DFT results

CuMoO4 (space group Cmcm), +1.6% uniaxial strain along [100]; r²SCAN; largest on-site spin moment 0.689 μB; energy difference ΔE with respect to the unstrained lattice 1.743 meV atom⁻¹; uniaxial stress σ (positive in tension) 2.830 GPa
Be3CdZn3S7 (space group R3m); r²SCAN; formation energy from the elements -0.98 eV/atom
C28H26N4S4 (space group P-1), pressurized to 3 GPa; r2SCAN+D3(BJ); longest S bond length in the first coordination shell 1.747 Å; volume strain εV -14.52 %
Li2PbF6 (space group P-31m); r2SCAN0; calculated smallest direct gap 6.465 eV